Se2 Te1 Zn3 (C222, #21), neutral H interstitial (H_i), supercell of 24 atoms | r²SCAN | maximum displacement of a host atom from its unrelaxed position 0.346 Å
SrZn3Ga9 (P-1), neutral Sr interstitial, 26-atom cell | GGA-PBEsol | maximum displacement of a host atom from its unrelaxed position 3.117 Å
Ni4 Pd1 Ti1 (F-43m, #216), neutral C interstitial (C_i), supercell of 24 atoms | r²SCAN | maximum displacement of a host atom from its unrelaxed position 0.503 Å
Ga3 La1 Zn1 (I4mm, #107), neutral Zn interstitial (Zn_i), supercell of 25 atoms | r²SCAN | maximum displacement of a host atom from its unrelaxed position 0.491 Å
Ti3Rh2NiGaAl2 (Amm2), neutral N interstitial, 27-atom cell | r²SCAN | maximum displacement of a host atom from its unrelaxed position 0.377 Å
Ge1 S1 (Amm2, #38), neutral H interstitial (H_i), supercell of 24 atoms | r2SCAN+rVV10 | maximum displacement of a host atom from its unrelaxed position 0.317 Å
As1 Ba2 Hg1 Sb1 (P-1, #2), neutral As vacancy (V_As), supercell of 30 atoms | r²SCAN | maximum displacement of a host atom from its unrelaxed position 0.690 Å
Zr4PN2 (Cmcm), neutral He interstitial, 28-atom cell | r²SCAN | maximum displacement of a host atom from its unrelaxed position 0.289 Å
Ca1 Cl6 Rb1 V1 (P312, #149), neutral Cl interstitial (Cl_i), supercell of 27 atoms | r²SCAN (remark: doubtful: the result may have an error that comes from the set-up or the analysis) | maximum displacement of a host atom from its unrelaxed position 2.755 Å
ordered In0.8Ga0.2P0.2As0.8 (Cm, #8), neutral O interstitial (O_i), supercell of 30 atoms | r²SCAN | maximum displacement of a host atom from its unrelaxed position 0.601 Å
Bi1 I2 O2 Y1 (P4mm, #99), neutral Bi interstitial (Bi_i), supercell of 24 atoms | r2SCAN+D3(BJ) | maximum displacement of a host atom from its unrelaxed position 2.313 Å
Au6 Cu1 In1 Sn8 (P-3m1, #164), neutral Cu interstitial (Cu_i), supercell of 48 atoms | r²SCAN | maximum displacement of a host atom from its unrelaxed position 0.266 Å
Ge2 In1 O7 Sc1 (C2, #5), neutral In interstitial (In_i), supercell of 33 atoms | r²SCAN | maximum displacement of a host atom from its unrelaxed position 1.041 Å
ordered CaSn0.5Ge0.5Se2 (P2/m, #10), neutral Li interstitial (Li_i), supercell of 32 atoms | r²SCAN | maximum displacement of a host atom from its unrelaxed position 0.564 Å
GeAl2O4 (Ama2), neutral Ge interstitial, 42-atom cell | HSE | maximum displacement of a host atom from its unrelaxed position 0.730 Å
Hf3 Ni1 Sb2 Zr3 (P31m, #157), neutral H interstitial (H_i), supercell of 27 atoms | r²SCAN | maximum displacement of a host atom from its unrelaxed position 0.037 Å
Hg1 Mg1 S3 Zn1 (P3m1, #156), neutral Zn interstitial (Zn_i), supercell of 48 atoms | r²SCAN | maximum displacement of a host atom from its unrelaxed position 2.253 Å
Cr1 F6 Li2 (P42/mnm, #136), neutral Cr vacancy (V_Cr), supercell of 36 atoms | GGA-PBEsol | maximum displacement of a host atom from its unrelaxed position 0.515 Å
Pd2 Sc3 Zn3 (P-62m, #189), neutral Pd interstitial (Pd_i), supercell of 24 atoms | r²SCAN | maximum displacement of a host atom from its unrelaxed position 0.289 Å
Au1 In3 Mg12 (P4/mmm, #123), neutral Ar interstitial (Ar_i), supercell of 32 atoms | r²SCAN | maximum displacement of a host atom from its unrelaxed position 1.148 Å
Ag1 F1 Pb1 Se1 (P4/nmm, #129), neutral Ag interstitial (Ag_i), supercell of 32 atoms | r²SCAN | maximum displacement of a host atom from its unrelaxed position 0.616 Å
AlB4N5 (I-4), neutral O interstitial, 30-atom cell | HSE | maximum displacement of a host atom from its unrelaxed position 0.541 Å
haydeeite (MgH6Cu3O6Cl2), neutral Cl interstitial (Cl_i), supercell of 36 atoms | r²SCAN | maximum displacement of a host atom from its unrelaxed position 0.162 Å
TiNb2Cu (P4mm), neutral H interstitial, 32-atom cell | r²SCAN | maximum displacement of a host atom from its unrelaxed position 0.091 Å